## I6K2TlY (R3, No. 146)
r2SCAN+D3(BJ)-ATM results
relative permittivity εr (electronic contribution, averaged over directions): 3.485
mean long-wavelength refractive index: 1.867
optical birefringence (extraordinary minus ordinary): 0.004

## GaH4InNa2 (Amm2, No. 38)
SOGGA11 results
remark: doubtful: the k-mesh, or the interpolation on it, may be too coarse
relative permittivity εr (electronic contribution, averaged over directions): 7.844